Simulation summary

ordered Sn0.125Si0.375Ge0.5 (P3m1) / GFN1-xTB (tight binding) / volume: 24.2 Å³/atom
BaFI (P4/nmm), on the lattice of BaFBr / PBE+D3 / calculated smallest direct gap: 3.805 eV
Li4GeCS6 (Cm) / PET-MAD-S 1.6 (machine-learned potential) (remark: without LO-TO splitting) / highest zone-center phonon frequency: 975 cm-1
ordered PdNiSi0.5Ge1.5 (Pm), -2% biaxial strain in the (001) plane / DFT-PBEsol / volume: 13.9 Å³/atom
molybdenum diselenide, sheet, +3% biaxial strain in its plane / Stillinger-Weber (force field) / energy relative to the unstrained cell: 22.45 meV/atom / mean in-plane stress, positive in tension: 3.547 N/m
sodium arsenide (Fm-3m), -1.5% uniaxial strain along [110], other dimensions held / SevenNet-0+D3(BJ) (machine-learned potential) / energy relative to the unstrained cell: 0.728 meV/atom / uniaxial stress, positive in tension: -0.745 GPa
Ni3Fe (R-3m) / DFT-PBE / density of states within about 0.2 eV of the Fermi level: 1.215 states/eV per atom / mean Fermi velocity: 2.694 10⁵ m/s / spin polarisation near the Fermi level: -70.27 % / largest spin moment on one atom: 2.567 μB / energy relative to the Pmmn structure: 60.63 meV/atom; vs experiment: Ni3Fe (Pm-3m): ordered moment 3 μB (for Fe, ordered alloy, approximate value, neutron scattering)
WMoS2Se2 (Cm), +3.6% uniaxial strain along [001] / rVV10 / hole mass (harmonic mean over directions): 0.680 m_e
MnZn (Pm-3m) / DFT-PBE / net magnetic moment: 1.68 μB/atom
Sr2CdTeO6 (C2/m) / DFT-PBEsol / density: 6.229 g/cm³ / mean distance to the nearest neighbour: 2.073 Å / lattice constant a: 9.918 Å / lattice constant b: 5.728 Å / lattice constant c: 5.841 Å / β of the conventional cell: 124.8 °
Mg2HfGeO6 (R3) / MACE-MPA-0 (machine-learned potential) / bulk modulus: 150 GPa
LaBiAl2O6 (P42/mcm) / DFT-PBE / density: 7.461 g/cm³ / mean distance to the nearest neighbour: 2.037 Å / lattice constant a: 5.367 Å / lattice constant c: 7.692 Å